First-principles data

Within r2SCAN meta-GGA, Hf2VAl3 in R-3m, No. 166 is found to have a calculated E_gap with SO coupling of 0.00 eV.

Within r2SCAN meta-GGA, Mn3Ni2Pt3 in Immm, No. 71 is found to have a calculated E_gap with SO coupling of 0.00 eV.